r2SCAN gives Cs<sub>2</sub>FeCrS<sub>4</sub> in Imm2, orthorhombic a volume of 29.9 A^3/atom.
HSEsol gives LuCu<sub>2</sub>ScS<sub>4</sub> in P3m1, trigonal a volume of 18.5 A^3/atom.
r2SCAN predicts that BaAuSn in P-6m2, hexagonal has a volume of 31.5 A^3/atom.
r2SCAN gives Zr2NiZnB2 in Amm2 a volume of 12.9 A^3/atom.
r2SCAN+rVV10 predicts that K<sub>3</sub>MgH<sub>5</sub> in I4/mcm, tetragonal has a volume of 18.1 A^3/atom.
r2SCAN predicts that Cs4ZnAs2 in R-3m has a volume of 45.9 A^3/atom.
r2SCAN gives Fe<sub>3</sub>Rh<sub>5</sub> in P4/mmm, tetragonal a volume of 13.3 A^3/atom.
r2SCAN+rVV10 predicts that Sc<sub>2</sub>ZrAs<sub>2</sub>Se<sub>2</sub> in P2<sub>1</sub>/m, monoclinic has a volume of 22.7 A^3/atom.